Crystal  Space group  Theory  Atomic volume [A^3/atom]
YOI (yttrium oxide iodide)  P4/nmm  r2SCAN+D4  24